Simulation summary

interstitial hydrogen near the interfaces of SiO₂ on the polar basal faces of 4H-SiC, 4.1 Å into the amorphous SiO2 from interface 2, the C face, (000-1), of 4H-SiC against SiO2, bonded to 1 O at charge +1, bonded to 1 Si at charge -1; hybrid DFT (HSE06) (remark: one site in one model; this method missed its lab check); thermodynamic transition level ε(+1/-1) relative to the 4H-SiC valence band maximum: 2.63 eV; EC − E(+1/-1) for 4H-SiC: 0.51 eV; (+1/-1) charge transition level above the VBM of amorphous SiO₂: 4.83 eV; EC − Et (+1/-1, a-SiO₂): 2.65 eV